DFT results

DFT-PBE predicts that Cd5SnS2Se4 in P3m1 has a CBM effective mass of 0.16 m_0.

DFT (r2SCAN) predicts that Cd2N4WZn in Pc (under biaxial strain of +1.5% in the (001) plane, other dimensions fixed) has a CBM effective mass of 0.76 m_0.

DFT (r2SCAN) predicts that S3SeZr2 in P3m1 has a CBM effective mass of 0.66 m_0.

DFT-PBE predicts that hafnium germanate (HfGeO4) in P-421m has a CBM effective mass of 0.40 m_0.

DFT-PBEsol gives Al7GaP8 in R3m (under biaxial strain of +2% in the (11-20) plane, other dimensions fixed) (remark: doubtful) a CBM effective mass of 0.34 m_0.

DFT-PBEsol predicts that SnSi5C6 in P3m1 has a CBM effective mass of 0.44 m_0.

Experimentally, GaP (F-43m) has an electron mass of 0.25 m_e (n-type, cyclotron mass, B along [100], pulsed-field cyclotron resonance). DFT-PBEsol predicts that wurtzite gallium monophosphide has a CBM effective mass of 0.18 m_0.

GFN1-xTB (tight binding) gives Ge6Si5Sn in C2 a CBM effective mass of 0.35 m_0.

r²SCAN+D3(BJ)-ATM predicts that hafnium titanate (HfTiO4) in Pmc21 (under biaxial strain of +1.5% in the (100) plane) has a CBM effective mass of 1.59 m_0.

DFT-PBE predicts that Al3In2N8Y3 in Cm has a CBM effective mass of 0.25 m_0.

PBEsol+D3 predicts that a 2D form of gallium monotelluride (GaTe) (in the GaSe lattice) has a CBM effective mass of 0.27 m_0.

DFT (r2SCAN) predicts that sodium lanthanum titanate (NaLaTi2O6) in I-42m (remark: doubtful) has a CBM effective mass of 0.83 m_0.

r²SCAN+D3(BJ) gives Al3As2Sb in P3m1 (+0.5% biaxial strain in the (0001) plane) a CBM effective mass of 0.21 m_0.

DFT (LDA) predicts that AlInN3Sc in C2/m (under biaxial strain of -3.6% in the (100) plane) (remark: doubtful) has a CBM effective mass of 0.90 m_0.

DFT-PBEsol predicts that Ba2TiSnO6 in P4/mmm (+3% biaxial strain in the (001) plane) (remark: doubtful: the result may have an error that comes from the set-up or the analysis) has a CBM effective mass of 0.42 m_0.

GLLB-SC predicts that beryllium selenide (BeSe) in P42/mnm has a CBM effective mass of 0.47 m_0.